DFT results

- gas-phase reaction SiF3(NMe2) → SiF3 + NMe2: PBE0-D3(BJ) (remark: not checked against measurements) bond dissociation enthalpy at 298 K 420.3 kJ/mol, reaction entropy at 298 K and 1 bar 183 J/(mol K)
- OH-terminated amorphous HfO<sub>2</sub> (6.7 OH nm⁻²), bis(ethylcyclopentadienyl)ruthenium adsorbed on a full inhibitor layer of trimethoxy(propyl)silane (bound by Si(nPr)(OMe)3 + H* → SiC5H13O2* + CH4O; 2.5 per nm²), less one molecule per cell,, 1.19 nm² cell: ωB97M-V//r²SCAN+rVV10 (remark: not checked against measurements; one patch of a glass that a learned potential made) molecular adsorption energy (negative if bound) -1.15 eV